DFT results

| formula | symmetry | system | method | remark | formation energy [eV] |
|---|---|---|---|---|---|
| Zn4SSeTe2 | I-4, No. 82 | neutral Te-on-S antisite (Te_S), supercell size: 32 atoms, reference: pure elements | DFT-PBEsol | - | 0.95 |
| Ga3InAs4 | Pm, No. 6 | neutral As-on-In antisite (As_In), supercell size: 32 atoms, reference: pure elements | hybrid DFT (HSE06) | doubtful: it includes the strain energy of another functional's geometry | 1.99 |
| SnGe5Se3Te3 | Cm, No. 8 | neutral interstitial Sn (Sn_i), supercell size: 36 atoms, reference: pure elements | DFT (LDA) | doubtful: it includes the strain energy of another functional's geometry | 1.03 |
| SnSi9 | I-4, No. 82 | neutral interstitial Si (Si_i), supercell size: 30 atoms, chemical potential limit: Sn-rich | MACE-MPA-0 (machine-learned potential) | - | 2.50 |
| Al3GaIn2Sb6 | P-4m2, No. 115 | neutral F interstitial defect (F_i), supercell size: 24 atoms, reference: pure elements | WC | doubtful: it includes the strain energy of another functional's geometry | -3.01 |
| LiO (lithium peroxide) | P-6m2, No. 187 | neutral Li vacancy defect (Vac_Li) (site 1 of 2), supercell size: 48 atoms, chemical potential limit: O-rich | hybrid DFT (HSE06) | doubtful: it includes the strain energy of another functional's geometry | 1.50 |
| LaScGa2 | P4/mmm | neutral Sc vacancy, 32-atom cell, from the pure elements | DFT (r2SCAN) | - | 2.00 |
| TaSn2 | I4/mcm | neutral Ta vacancy, 24-atom cell, Sn-rich | DFT (r2SCAN) | - | 1.43 |
| BiCuBa2O6 | I4/mmm, No. 139 | neutral O vacancy defect (Vac_O) (site 1 of 2), supercell size: 40 atoms, reference: pure elements | rMS-RPBEl | doubtful: it includes the strain energy of another functional's geometry | 0.14 |
| Mg2FeO4 | Fddd | neutral Fe-on-Mg antisite, 28-atom cell, from the pure elements | DFT-PBEsol | doubtful: it relaxed to a cell whose proportions differ from the given one's by over 8% | 1.49 |
| Ti7HfN8 | Cmmm, No. 65 | neutral Ti vacancy defect (Vac_Ti) (site 3 of 4), supercell size: 32 atoms, reference: pure elements | r2SCAN+SOC | - | 2.90 |
| Bi2Sr4Sb | I-42d, No. 122 | neutral Sb vacancy defect (Vac_Sb), supercell size: 28 atoms, reference: pure elements | TM | doubtful: it includes the strain energy of another functional's geometry | 1.04 |
| AgNO3 (silver(I) nitrate) | R-3c, No. 167 | neutral O vacancy defect (Vac_O), supercell size: 30 atoms, reference: pure elements | DFT-PBEsol | - | 1.18 |
| Rh6MnCr | P-6m2, No. 187 | neutral Rh vacancy defect (Vac_Rh) (site 2 of 2), supercell size: 24 atoms, reference: pure elements | MACE-MPA-0 (machine-learned potential) | - | 1.92 |
| Ti2NbSr3O9 | P-3m1, No. 164 | neutral Ti-on-Sr antisite (Ti_Sr) (site 2 of 2), supercell size: 30 atoms, reference: pure elements | hybrid DFT (HSE06) | doubtful: it includes the strain energy of another functional's geometry | 3.70 |
| Zr4Ni7Ge6 | Im-3m | neutral Zr vacancy, 34-atom cell, from the pure elements | r2SCAN+rVV10 | - | 3.06 |
| GaCuSrSi2 | I-4m2, No. 119 | neutral C interstitial defect (C_i), supercell size: 25 atoms, reference: pure elements | DFT-PBEsol | - | 2.24 |
| AgAuYCa | F-43m, No. 216 | neutral Ca vacancy defect (Vac_Ca), supercell size: 32 atoms, reference: pure elements | DFT (r2SCAN) | - | 2.07 |
| YSrBS4 | P21/m, No. 11 | neutral B vacancy defect (Vac_B), supercell size: 28 atoms, reference: pure elements | DFT-PBEsol | - | 3.38 |
| WNb2Si3C6 | P3m1, No. 156 | neutral C vacancy defect (Vac_C) (site 5 of 6), supercell size: 48 atoms, reference: pure elements | MACE-MPA-0 (machine-learned potential) | - | 0.34 |
| Al3AuRh2Zr3 | P-62m, No. 189 | neutral Au-on-Zr antisite (Au_Zr), supercell size: 27 atoms, reference: pure elements | PET-OMAD-S (machine-learned potential) | - | 1.48 |
| AsNbO4 | Pc, No. 7 | neutral As-on-Nb antisite (As_Nb), supercell size: 24 atoms, reference: pure elements | DFT (r2SCAN) | - | 6.82 |
| Cu4Sr2GeAs3 | P-4m2, No. 115 | neutral Cu vacancy defect (Vac_Cu) (site 3 of 3), supercell size: 30 atoms, reference: pure elements | DFT-PBEsol | - | 0.57 |
| AlAuS2 | R-3m, No. 166 | neutral Au vacancy defect (Vac_Au), supercell size: 64 atoms, reference: pure elements | MS1 | doubtful: it includes the strain energy of another functional's geometry | 1.08 |
| Rh2MnZr | Fm-3m, No. 225 | neutral Rh-on-Zr antisite (Rh_Zr), supercell size: 32 atoms, reference: pure elements | MACE-MPA-0 (machine-learned potential) | - | 2.55 |
| Nb5Ta3P8 | Amm2, No. 38 | neutral P vacancy defect (Vac_P) (site 3 of 6), supercell size: 32 atoms, reference: pure elements | DFT (r2SCAN) | - | 4.29 |
| Ca2Cu2PAs | P-6m2 | neutral Cu-on-Ca antisite, 24-atom cell, from the pure elements | rev-vdW-DF2 | - | 3.53 |
| Zn5MgSSe5 | Pm, No. 6 | neutral Se vacancy defect (Vac_Se) (site 3 of 5), supercell size: 24 atoms, reference: pure elements | DFT (r2SCAN) | - | 4.10 |
| Hf3CrAl3Ge2 | P31m | neutral Hf interstitial, 27-atom cell, from the pure elements | vdW-DF-cx | doubtful: it includes the strain energy of another functional's geometry | 4.00 |
| VTi2Hf2N5 | R-3m, No. 166 | neutral Hf-on-vanadium antisite (Hf_V), supercell size: 40 atoms, reference: pure elements | rVV10 | doubtful: it includes the strain energy of another functional's geometry | -1.30 |
| PdLaMg | P-62m, No. 189 | neutral Mg-on-La antisite (Mg_La), supercell size: 27 atoms, reference: pure elements | revTPSS | doubtful: it includes the strain energy of another functional's geometry | 0.91 |
| W4VTa | P4/mmm, No. 123 | neutral W vacancy defect (Va_W) (next to 4 Ta, 1 V and 9 W), supercell size: 24 atoms, reference: pure elements | AM05 | doubtful: it includes the strain energy of another functional's geometry | 4.29 |